Computed values

Ir (Fm-3m, cubic), I bound to a monovacancy | PBEsol on rescaled r2SCAN geometries (remark: not checked against measurements; the small cell strains the interstitial, raising its energy) | base-10 logarithm of the number of vacancies per host atom needed to bind half of the iodine atoms at 100 °C: -140.4 | base-10 logarithm of the number of vacancies per host atom needed to bind half of the iodine atoms at 400 °C: -78.4 | base-10 logarithm of the number of vacancies per host atom needed to bind half of the iodine atoms at 800 °C: -49.7
TiN (Fm-3m), I trapped at a vacancy of N | r2SCAN+rVV10 on rescaled r2SCAN geometries (remark: not checked against measurements; the small cell strains the interstitial, raising its energy; the small cell strains the trapped impurity, raising its energy) | base-10 logarithm of the number of vacancies per host atom needed to bind half of the iodine atoms at 100 °C: -89.0 | base-10 logarithm of the number of vacancies per host atom needed to bind half of the iodine atoms at 400 °C: -49.0 | base-10 logarithm of the number of vacancies per host atom needed to bind half of the iodine atoms at 800 °C: -30.4
W (Im-3m, cubic), I bound to a monovacancy | PBEsol on rescaled r2SCAN geometries (remark: not checked against measurements; the small cell strains the interstitial, raising its energy) | base-10 logarithm of the number of vacancies per host atom needed to bind half of the iodine atoms at 100 °C: -173.4 | base-10 logarithm of the number of vacancies per host atom needed to bind half of the iodine atoms at 400 °C: -95.9 | base-10 logarithm of the number of vacancies per host atom needed to bind half of the iodine atoms at 800 °C: -60.0
Cu (Fm-3m, cubic), I bound to a monovacancy | RPBE on rescaled r2SCAN geometries (remark: not checked against measurements; the small cell strains the interstitial, raising its energy) | base-10 logarithm of the number of vacancies per host atom needed to bind half of the iodine atoms at 100 °C: -49.8 | base-10 logarithm of the number of vacancies per host atom needed to bind half of the iodine atoms at 400 °C: -27.1 | base-10 logarithm of the number of vacancies per host atom needed to bind half of the iodine atoms at 800 °C: -16.5